Computed values

LuOF [R-3m] by DFT (r2SCAN) → formation enthalpy -4.13 eV per atom
Ti2BS [R-3m, #166] by DFT (r2SCAN) → calculated density 4.31 g/cm³, energy relative to competing phases 127 meV per atom, energy of cohesion 5.79 eV per atom, density of states at the Fermi level 0.39 per eV per atom
RbBa2Nb3O10 [P1] by DFT (r2SCAN) → clamped-ion permittivity ε∞ computed with the r2SCAN functional 4.68
Mn2FeWO6 [P1] by DFT (HSE06) → bandgap of the HSE06 calculation used as input to G0W0 2.14 eV
FeCs2SbSe4 [C2/m, #12] by r2SCAN+rVV10 → total magnetic moment per atom 0.00 μB/atom
Zn4CuNiLa2 [Amm2, #38] by DFT-PBE → average volume per atom 19.2 A^3/atom
NbLi2CsS4 [I-42m, #121] by DFT (r2SCAN) → average volume per atom 26.4 A^3/atom
MgSO4·5H2O [P-1, #2] by r2SCAN+D3 → total magnetic moment per atom 0.00 μB/atom
CdGaAlS4 [I-4] by r2SCANh → total magnetic moment per atom 0.00 μB/atom
LiH5TeO6 [P21, #4] by r2SCAN+rVV10 → average volume per atom 8.2 A^3/atom
AgSiBO4 [I-4, #82] by DFT (r2SCAN) → formation enthalpy -2.23 eV per atom
fergusonite yttrium orthoniobate [C2/c, #15] by DD-r2SCANH with spin-orbit coupling → calculated band gap 6.11 eV; vs experiment: optical gap = 4.4 eV (luminescence excitation spectrum)
Be7Co3Si2 [I4/mmm, #139] by DFT (r2SCAN) → average volume per atom 8.9 A^3/atom
NbAlZn2N4 [I-4, #82] by r2SCANh → calculated minimum direct band gap 4.19 eV, calculated density 5.34 g/cm³
CrFe3O6 [Pc, #7], transition: Néel by r2SCAN linear response, Monte Carlo → Néel temperature from linear-response theory 813 K
perovskite manganese metatitanate by a study of an altermagnet's splitting in HSE06 (with r2SCAN+U's k-mesh correction) (remark: from a coarse k-mesh) → HSE06-calculated average altermagnetic (AM) splitting of opposite-spin bands 0.033 eV
potassium manganate(V) (K3MnO4) [I-42m, #121] by DFT (r2SCAN) → maximum local moment m_max 1.47 μ_B, net magnetization 0.00 T, ferromagnetic stabilization energy relative to the lowest competing magnetic order -1 meV per magnetic atom
SnNa2Se3 [Cc, #9] by DFT (r2SCAN) → clamped-ion permittivity ε∞ computed with the r2SCAN functional 5.34
palladium thiophosphate (Pd3P2S8) [P-3m1, #164] by DFT (r2SCAN) → calculated density 3.36 g/cm³, energy relative to competing phases -60 meV per atom, energy of cohesion 3.68 eV per atom
MnI2·4H2O [P4/m] by r2SCAN+rVV10 → average volume per atom 14.3 A^3/atom
TaFeCa2O6 [R3, #146] by r2SCANh → r2SCANh band gap 3.38 eV, difference between the direct and fundamental band gaps (r2SCANh) 0.04 eV
Sr2NiUO6 [R-3] by r2SCAN+U → calculated density 6.92 g/cm³, energy relative to competing phases 29 meV per atom
Zn3Co [Pm-3m, #221], double counting: fixed, kelvin: 600 by PBEsol+DMFT at 600 K with a fixed double counting, paramagnetic → calculated paramagnetic-phase band gap from dynamical mean-field theory 0.0 eV, m*/m_DFT from DMFT 1.5, DMFT Sommerfeld coefficient Cel/T per formula unit 10.6 mJ/(mol K²), maximum single-axis long-lived local moment of the paramagnetic phase from DMFT 0.3 μ_B, largest DMFT instantaneous local moment m_inst along the spin quantisation axis 1.32 μ_B
CeNaCs2F6 [R-3m, #166] by r2SCAN+U → average volume per atom 20.7 A^3/atom